With r2SCAN, we obtain for Mn<sub>5</sub>Ba<sub>5</sub>O<sub>13</sub> in P4/m, tetragonal a total magnetic moment per atom of 0.83 μB/atom.
Calculations on Co<sub>3</sub>RuWTi in R3m, rhombohedral with mBEEF yield a total magnetic moment per atom of 0.80 μB/atom.
Calculations on Ta<sub>2</sub>CrCN<sub>2</sub> in I4/mmm, tetragonal with HSE06 yield a total magnetic moment per atom of 0.49 μB/atom.
Calculations on Al<sub>4</sub>CoMgO<sub>8</sub> in F-43m, cubic with B1WC yield a total magnetic moment per atom of 0.21 μB/atom.
With rVV10, we obtain for MoZrTi<sub>2</sub>S<sub>8</sub> in P2/m, monoclinic (uniaxial [100] strain of -0.75%) a total magnetic moment per atom of 0.06 μB/atom.
Calculations on Mn2Fe3Ge in P63/mmc with HSE12s yield a total magnetic moment per atom of 3.07 μB/atom.
With r2SCAN, we obtain for Hf<sub>2</sub>Ti<sub>3</sub>Cr<sub>2</sub>N<sub>7</sub> in R3m, rhombohedral a total magnetic moment per atom of 0.31 μB/atom.
Calculations on Cu<sub>3</sub>V<sub>4</sub>LaO<sub>12</sub> in C2/m, monoclinic with PBE+U yield a total magnetic moment per atom of 0.05 μB/atom.
With r2SCAN, we obtain for CoRuSc<sub>4</sub> in P4/mmm, tetragonal (+1.5% (001) biaxial strain) a total magnetic moment per atom of 0.17 μB/atom.
Calculations on YRu3AlBi in P-6m2 with HSEsol yield a total magnetic moment per atom of 0.24 μB/atom.
Calculations on NiPd<sub>2</sub> in P-3m1, trigonal with WC yield a total magnetic moment per atom of 0.52 μB/atom.
Calculations on NbTiO<sub>4</sub> in I-4m2, tetragonal ([100]–[001] shear strain: +6.75%) with LDA yield a total magnetic moment per atom of 0.09 μB/atom.
With LDA, we obtain for Co<sub>3</sub>Ca<sub>2</sub>As<sub>4</sub> in P4mm, tetragonal a total magnetic moment per atom of 0.06 μB/atom.
Calculations on NiVSb in P6<sub>3</sub>/mmc, hexagonal with HISS yield a total magnetic moment per atom of 0.97 μB/atom.
Calculations on Fe8Co3Pt2Ni3 in Amm2 (+1.6% biaxial strain in the (100) plane, other dimensions held) with PBEsol yield a total magnetic moment per atom of 1.79 μB/atom.
Calculations on ZrVS2Se2 in P-3m1 (-2% biaxial strain in the (0001) plane) with rev-vdW-DF2 yield a total magnetic moment per atom of 0.14 μB/atom.
Calculations on AlPdPtPr in P6<sub>3</sub>mc, hexagonal with r2SCAN+SOC yield a total magnetic moment per atom of 0.59 μB/atom.
With rSCAN, we obtain for NiMn in P4/mmm, tetragonal (using the MnPd cell parameters) a total magnetic moment per atom of 0.00 μB/atom.
Calculations on Fe5CoSi2 in P-4m2 with vdW-DF-cx yield a total magnetic moment per atom of 1.15 μB/atom.
Calculations on AlNi<sub>5</sub> in P4/mmm, tetragonal with LDA (VWN) yield a total magnetic moment per atom of 0.22 μB/atom.
Calculations on NdOI in P4/nmm, tetragonal with PBEsol+SOC yield a total magnetic moment per atom of 0.99 μB/atom.
With HSE06, we obtain for MoSe<sub>2</sub> in Pa-3, cubic a total magnetic moment per atom of 0.68 μB/atom.
Calculations on ReVS2Se2 in P-6m2 with vdW-DF-cx yield a total magnetic moment per atom of 0.00 μB/atom.
Calculations on Au<sub>3</sub>MoTe<sub>4</sub> in P-43m, cubic with HSE06 yield a total magnetic moment per atom of 0.12 μB/atom.
With r2SCAN, we obtain for IrAlO4 in Pmmm (Pmmm order with 50% unlike pairs) a total magnetic moment per atom of 0.01 μB/atom.
With HSE06, we obtain for Ti<sub>2</sub>ScAs in Cmcm, orthorhombic a total magnetic moment per atom of 0.44 μB/atom.
Calculations on OsMnBaO<sub>6</sub> in P312, trigonal with SCAN yield a total magnetic moment per atom of 0.56 μB/atom.
With PBEsol, we obtain for Pt<sub>9</sub>FeCr<sub>2</sub> in P4/mmm, tetragonal a total magnetic moment per atom of 0.83 μB/atom.
With LDA, we obtain for MnZn6Ga6 in C2/m a total magnetic moment per atom of 0.17 μB/atom.
With PBEsol, we obtain for Ni3Co4Ga in P4/mmm a total magnetic moment per atom of 0.94 μB/atom.
With HSE06, we obtain for RuTi2O6 in P312 (+0.75% biaxial strain in the (0001) plane) a total magnetic moment per atom of 0.22 μB/atom.
With optPBE-vdW, we obtain for ZnPt<sub>2</sub>Fe in Pmmm, orthorhombic (parallel spin alignment) a total magnetic moment per atom of 0.90 μB/atom.